Simulation summary

- a-Si3N4 (4.3 NH2/nm², 4.3 NH/nm²) vs. a-SiO2 (4.1 OH/nm²), initial uptake of methoxo(methyl)bis(methylcyclopentadienyl)hafnium with no inhibitor, precursor pressure at the surface 10 Pa: transition-state theory on rev-vdW-DF2//r2SCAN+rVV10 (no better than guessing on published processes) (remark: this method missed its lab check on sticking probabilities; first steps on ideal surfaces, not a film's selectivity; one patch of a glass that a learned potential made; the reference surface relaxed to a lower form; the slab has a lower form; this approach missed its lab check on selectivity) log10 of the uptake rate on Si3N4 over that on SiO2 (150 °C) -10.3, log10 of the uptake rate on Si3N4 over that on SiO2 (250 °C) -9.2, log10 of the uptake rate on Si3N4 over that on SiO2 (350 °C) -7.9